First-principles data

crystal & case & functional & remark & relative enthalpy at 298 K (vs. separated reactants) [kJ mol⁻¹] \\
\hline
reactant complex of the gas-phase oxidative addition Ir(C2H4)Cp + CH3OH → IrH(C2H4)(CH3O)Cp & singlet & r2SCAN-D4//ωB97X-D3(BJ) & not checked against measurements & -69.2 \\
reactant complex (RC) of the silylation NbF$_{5}$(g) + SiH$_{2}$Cl$_{2}$(g) → Nb(SiHCl$_{2}$)F$_{4}$(g) + HF(g) & singlet & PBE0-D3(BJ)//ωB97X-D3(BJ) & not checked against measurements & -19.4 \\
reactant complex of the gas-phase reaction Mo(MeCp)(CO)(NO) + HOSiH2OSiH2OH → MoH(OSiH2OSiH2OH)(MeCp)(CO)(NO) & singlet; second reactant: a molecular model of a pair of neighbouring silanols; surface modeled: silica & PW6B95-D3(BJ)//ωB97X-D3(BJ) & not checked against measurements & -166.9 \\
complex of Ni(CH$_{2}$CHCH$_{2}$)(SiH$_{3}$) with SiH$_{3}$CH$_{2}$CHCH$_{2}$ resulting from gas-phase silyl group transfer between Ni(CH$_{2}$CHCH$_{2}$)$_{2}$ and Si$_{2}$H$_{6}$ & singlet & r2SCAN-D4//ωB97X-D3(BJ) & not checked against measurements & -56.7 \\